* the reaction HCO* → CO* + H* on Ir(111): harmonic transition-state theory on r2SCAN+rVV10//rev-vdW-DF2 (remark: the same calculation in rev-vdW-DF2 missed its lab check on barriers) log10 of the forward rate constant in s⁻¹ (200 °C) 7.7, log10 of the forward rate constant in s⁻¹ (300 °C) 8.8, log10 of the forward rate constant in s⁻¹ (400 °C) 9.5, log10 of the backward rate constant in s⁻¹ (300 °C, per site at unit coverages) -3.2
* the reaction Al(CH3)I* → AlI* + CH3* on Al-terminated Al3Ti(110): harmonic transition-state theory on rev-vdW-DF2 (remark: this method missed its lab check on barriers) log10 of the forward rate constant in s⁻¹ (200 °C) 7.6, log10 of the forward rate constant in s⁻¹ (300 °C) 8.4, log10 of the forward rate constant in s⁻¹ (400 °C) 9.0, log10 of the backward rate constant in s⁻¹ (300 °C, per site at unit coverages) 12.3
* the reaction Ru(OH)* + H* → Ru* + H2O* on Ru(0001): harmonic transition-state theory on RPBE//rev-vdW-DF2 (remark: the saddle is only one stage's, and another may be higher; DFT didn't follow the whole path) log10 of the forward rate constant in s⁻¹ (200 °C, per site at unit coverages) -4.4, log10 of the forward rate constant in s⁻¹ (300 °C, per site at unit coverages) -1.3, log10 of the forward rate constant in s⁻¹ (400 °C, per site at unit coverages) 0.9, log10 of the backward rate constant in s⁻¹ (300 °C, per site at unit coverages) 7.9
* the reaction Mo((CH3)3CN)2Cl2* + Si(CH3)3* → Mo((CH3)3CN)2Cl* + SiCl(CH3)3* on Mo(110): harmonic transition-state theory on RPBE//rev-vdW-DF2 log10 of the forward rate constant in s⁻¹ (200 °C, per site at unit coverages) -5.1, log10 of the forward rate constant in s⁻¹ (300 °C, per site at unit coverages) -1.7, log10 of the forward rate constant in s⁻¹ (400 °C, per site at unit coverages) 0.7, log10 of the backward rate constant in s⁻¹ (300 °C, per site at unit coverages) 4.7
* the reaction CHCCHCHC* → CCHCHC* + CH* on Si-terminated C49-TiSi2(021) (axes a < c < b): harmonic transition-state theory on optB88-vdW//rev-vdW-DF2 (remark: the same calculation in rev-vdW-DF2 missed its lab check on barriers; the barrier may be too low, as DFT didn't follow the whole path) log10 of the forward rate constant in s⁻¹ (200 °C) -2.7, log10 of the forward rate constant in s⁻¹ (300 °C) 0.2, log10 of the forward rate constant in s⁻¹ (400 °C) 2.1, log10 of the backward rate constant in s⁻¹ (300 °C, per site at unit coverages) -1.8
* dissociation of BOC(CH3)(CHC(CH3)(O))* into acac* and B* on Cu(111), acac: acetylacetonate: harmonic transition-state theory on RPBE//rev-vdW-DF2 log10 of the forward rate constant in s⁻¹ (200 °C) -11.6, log10 of the forward rate constant in s⁻¹ (300 °C) -7.4, log10 of the forward rate constant in s⁻¹ (400 °C) -4.4, log10 of the backward rate constant in s⁻¹ (300 °C, per site at unit coverages) 10.7
* reaction RhCp(CO)2* → RhCp(CO)* + CO* on Rh(111): harmonic transition-state theory on r2SCAN+rVV10//rev-vdW-DF2 (remark: the same calculation in rev-vdW-DF2 missed its lab check on barriers; it probably has a faster way to split; the slab's lower magnetic state isn't used) log10 of the forward rate constant in s⁻¹ (200 °C) 12.3, log10 of the forward rate constant in s⁻¹ (300 °C) 12.4, log10 of the forward rate constant in s⁻¹ (400 °C) 12.5, log10 of the backward rate constant in s⁻¹ (300 °C, per site at unit coverages) 5.9, log10 of the reaction probability per collision from the gas (300 °C) 0.0
* surface reaction CH3CH2OH(ads) + Cl(ads) → CH3CH2O(ads) + HCl(ads) on Ni(111): harmonic transition-state theory on RPBE//rev-vdW-DF2 log10 of the forward rate constant in s⁻¹ (200 °C, per site at unit coverages) 0.9, log10 of the forward rate constant in s⁻¹ (300 °C, per site at unit coverages) 3.0, log10 of the forward rate constant in s⁻¹ (400 °C, per site at unit coverages) 4.5, log10 of the backward rate constant in s⁻¹ (300 °C, per site at unit coverages) 10.1
* the reaction CH3N* → CH3* + N* on W(110): harmonic transition-state theory on optB88-vdW//rev-vdW-DF2 (remark: the same calculation in rev-vdW-DF2 missed its lab check on barriers) log10 of the forward rate constant in s⁻¹ (200 °C) -2.7, log10 of the forward rate constant in s⁻¹ (300 °C) 0.1, log10 of the forward rate constant in s⁻¹ (400 °C) 2.1, log10 of the backward rate constant in s⁻¹ (300 °C, per site at unit coverages) -4.4
* reaction AlH3(N(CH3)3)* → AlH3* + N(CH3)3* on Al/Sc-terminated Al3Sc(111) precovered with 10.3 Sc per nm², 1.16 nm² surface supercell: harmonic transition-state theory on RPBE//rev-vdW-DF2 (remark: it may split as it lands; may be too fast, as any rise to the separated fragments isn't counted; further bonds break past the saddle) log10 of the forward rate constant in s⁻¹ (200 °C) 9.0, log10 of the forward rate constant in s⁻¹ (300 °C) 9.9, log10 of the forward rate constant in s⁻¹ (400 °C) 10.5
* the reaction AlH3Cl* → AlH3* + Cl* on Al-terminated θ-CuAl2(001): harmonic transition-state theory on rev-vdW-DF2 (remark: this method missed its lab check on barriers) log10 of the forward rate constant in s⁻¹ (200 °C) 9.4, log10 of the forward rate constant in s⁻¹ (300 °C) 10.1, log10 of the forward rate constant in s⁻¹ (400 °C) 10.6, log10 of the backward rate constant in s⁻¹ (300 °C, per site at unit coverages) 10.4
* surface reaction SiHCl2* → SiCl2* + H* on the Si-terminated IrSi(011) surface (axes b < a < c): harmonic transition-state theory on rev-vdW-DF2 (remark: this method missed its lab check on barriers; a lower path, on which other bonds change too, may exist) log10 of the forward rate constant in s⁻¹ (200 °C) 8.6, log10 of the forward rate constant in s⁻¹ (300 °C) 9.4, log10 of the forward rate constant in s⁻¹ (400 °C) 10.0, log10 of the backward rate constant in s⁻¹ (300 °C, per site at unit coverages) 6.7
* surface decomposition of SiF2I* to SiF2* + I* on the Si termination of tetragonal-phase MoSi2(112): harmonic transition-state theory on RPBE//rev-vdW-DF2 (remark: further bonds break past the saddle) log10 of the forward rate constant in s⁻¹ (200 °C) 3.7, log10 of the forward rate constant in s⁻¹ (300 °C) 5.2, log10 of the forward rate constant in s⁻¹ (400 °C) 6.3, log10 of the backward rate constant in s⁻¹ (300 °C, per site at unit coverages) 3.8
* reaction Mo(N(CH3)2)2* + H* → Mo(N(CH3)2)* + HN(CH3)2* on Si-terminated Mo5Si3(110): harmonic transition-state theory on rev-vdW-DF2 (remark: this method missed its lab check on barriers; the saddle is only one stage's, and another may be higher; DFT didn't follow the whole path) log10 of the forward rate constant in s⁻¹ (200 °C, per site at unit coverages) 2.5, log10 of the forward rate constant in s⁻¹ (300 °C, per site at unit coverages) 4.5, log10 of the forward rate constant in s⁻¹ (400 °C, per site at unit coverages) 5.9, log10 of the backward rate constant in s⁻¹ (300 °C, per site at unit coverages) 7.7
* the reaction CH3CH* → CH3* + CH* on Co(0001): harmonic transition-state theory on r2SCAN+rVV10//rev-vdW-DF2 (remark: the same calculation in rev-vdW-DF2 missed its lab check on barriers) log10 of the forward rate constant in s⁻¹ (200 °C) 1.5, log10 of the forward rate constant in s⁻¹ (300 °C) 3.5, log10 of the forward rate constant in s⁻¹ (400 °C) 4.9, log10 of the backward rate constant in s⁻¹ (300 °C, per site at unit coverages) 2.5
* the reaction (Cp)* → cyclo[CCHCHCHCH]* + H* on Si-terminated PtSi(011) (axes b < a < c): harmonic transition-state theory on optB88-vdW//rev-vdW-DF2 (remark: the same calculation in rev-vdW-DF2 missed its lab check on barriers; no saddle, as the path falls straight to the products) log10 of the forward rate constant in s⁻¹ (200 °C) 0.5, log10 of the forward rate constant in s⁻¹ (300 °C) 2.8, log10 of the forward rate constant in s⁻¹ (400 °C) 4.5, log10 of the backward rate constant in s⁻¹ (300 °C, per site at unit coverages) -0.1
* CH3NH2_ads → CH2NH2_ads + H_ads on silicon-terminated NbSi2(10-12): harmonic transition-state theory on RPBE//rev-vdW-DF2 (remark: the surface itself rearranges) log10 of the forward rate constant in s⁻¹ (200 °C) -2.9, log10 of the forward rate constant in s⁻¹ (300 °C) -0.2, log10 of the forward rate constant in s⁻¹ (400 °C) 1.6